| crystal | system | theory | remark | result |
|---|---|---|---|---|
| InGaZnO₄ (amorphous, low density, 4.75 g/cm³) | Ga atom (bonded to 4 O at 1.82 to 1.88 Å) (the higher in coupling of 2 such), pristine, quenched model 7 | LAK on r2SCAN geometries | such values missed their lab check; a learned potential made the glass | ⁷¹Ga NMR quadrupolar coupling parameter C_Q 13.9 MHz |
| non-crystalline In–Ga–Zn oxide with [In]:[Ga]:[Zn] = 4:2:3 | Ga atom (bonded to 4 O at 1.81 to 1.87 Å), pristine, quenched model 3 | HSE06 on r2SCAN geometries | such values missed their lab check; a learned potential made the glass | ⁷¹Ga NMR quadrupolar coupling parameter C_Q 8.9 MHz |
| non-crystalline In-Ga oxide of metal composition In:Ga = 1:1 | Ga atom (bonded to 5 O at 1.88 to 2.13 Å), pristine, quenched model 1 | LAK on r2SCAN geometries | such values missed their lab check; a learned potential made the glass | ⁷¹Ga NMR quadrupolar coupling parameter C_Q 12.6 MHz |
| amorphous In-Ga-Zn oxide (In:Ga:Zn = 2:2:1) | Ga atom (bonded to 4 O; 2.96 Å from the defect) at interstitial H (charge +1; as a hydroxyl; nearest metals Ga at 2.5 Å, In at 2.7 Å, Ga at 2.8 Å, Zn at 2.8 Å and In at 2.9 Å) | LAK on r2SCAN geometries | such values missed their lab check; a learned potential made the glass | ⁷¹Ga NMR quadrupolar coupling parameter C_Q 14.0 MHz |
| Ga₂O₃ in the amorphous state | Ga atom (bonded to 5 O; 3.73 Å from the defect) at interstitial H (charge -1; as H on metal; nearest metals Ga at 1.6 Å, Ga at 2.3 Å, Ga at 2.6 Å, Ga at 2.7 Å and Ga at 3.1 Å) | HSE06 on r2SCAN geometries | such values missed their lab check; a learned potential made the glass; usually not the lowest form at this charge; includes a lasting rearrangement of the glass | ⁷¹Ga NMR quadrupolar coupling parameter C_Q -17.9 MHz |
| non-crystalline Ga-Zn oxide of metal composition Ga:Zn = 2:1 | Ga atom (bonded to 5 O; 3.91 Å from the defect) at interstitial H (charge +1; as a hydroxyl; nearest metals Zn at 2.2 Å, Zn at 2.4 Å, Zn at 2.5 Å, Ga at 2.7 Å and Zn at 2.9 Å) | r2SCAN | such values missed their lab check; a learned potential made the glass | ⁷¹Ga NMR quadrupolar coupling parameter C_Q 10.1 MHz; asymmetry parameter η of the electric field gradient tensor 0.26 |
| non-crystalline In–Ga–Zn oxide with [In]:[Ga]:[Zn] = 1:2:1 | Ga atom (neighbours O at 1.81, 1.85, 1.89 and 1.90 Å; nearest metal Zn at 3.04 Å; 3.02 Å from the defect) at interstitial H (charge +1; as a hydroxyl; nearest metals Zn at 2.3 Å, Ga at 2.5 Å, In at 2.7 Å, Zn at 2.8 Å and Ga at 3.0 Å) | LAK on r2SCAN geometries | such values missed their lab check; a learned potential made the glass; includes a lasting rearrangement of the glass | ⁷¹Ga NMR quadrupolar coupling parameter C_Q 22.8 MHz; asymmetry parameter η of the electric field gradient tensor 0.28 |
| non-crystalline In–Ga–Zn oxide with [In]:[Ga]:[Zn] = 3:1:1 | Ga atom (bonded to 4 O; 2.40 Å from the defect) at interstitial H (charge +1; as a hydroxyl; nearest metals Ga at 2.4 Å, Zn at 2.7 Å, Zn at 2.8 Å, Zn at 2.9 Å and Ga at 3.0 Å) | r2SCAN | such values missed their lab check; a learned potential made the glass | ⁷¹Ga NMR quadrupolar coupling parameter C_Q 18.9 MHz; asymmetry parameter η of the electric field gradient tensor 0.55 |
| non-crystalline In–Ga–Zn oxide with [In]:[Ga]:[Zn] = 3:2:1 | Ga atom (bonded to 5 O; to 6 O without the defect; 2.34 Å from the defect) at an O vacancy holding one H (charge -1; as H on metal; the missing O was bonded to 2 In and 2 Ga; nearest metals In at 2.0 Å, In at 2.3 Å, Ga at 2.3 Å, Ga at 2.3 Å and In at 2.9 Å) | HSE06 on r2SCAN geometries | such values missed their lab check; a learned potential made the glass; it may ionize in a larger cell; metals trap two of the electrons, and in HSE06 such forms are almost never as stable as charge +1 | ⁷¹Ga NMR quadrupolar coupling parameter C_Q -8.9 MHz |
| non-crystalline In–Ga–Zn oxide with [In]:[Ga]:[Zn] = 1:3:2 | Ga atom (bonded to 4 O at 1.83 to 1.87 Å), pristine, quenched model 1 | HSE06 on r2SCAN geometries | such values missed their lab check; a learned potential made the glass | ⁷¹Ga NMR quadrupolar coupling parameter C_Q 27.1 MHz |
| non-crystalline Ga-Zn oxide of metal composition Ga:Zn = 5:1 | Ga atom (with a share of the trapped electrons; neighbours O at 1.88, 1.92 and 1.94 Å; nearest metal Ga at 2.41 Å; 3.23 Å from the defect) at interstitial H (charge -1; as a hydroxyl; nearest metals Ga at 2.3 Å, Ga at 2.4 Å, Ga at 2.4 Å, Ga at 2.9 Å and Ga at 3.0 Å) | r2SCAN | such values missed their lab check; a learned potential made the glass; metals trap two of the electrons, and in HSE06 such forms are almost never as stable as charge +1; the sign means little, as η is near 1 | ⁷¹Ga NMR quadrupolar coupling parameter C_Q 33.8 MHz; asymmetry parameter η of the electric field gradient tensor 0.94 |
| amorphous In-Ga-Zn oxide (In:Ga:Zn = 1:3:6) | Ga atom (bonded to 4 O at 1.79 to 1.87 Å), defect-free, quenched sample 3 | r2SCAN with semicore states | such values missed their lab check; a learned potential made the glass | ⁷¹Ga NMR quadrupolar coupling parameter C_Q -17.3 MHz |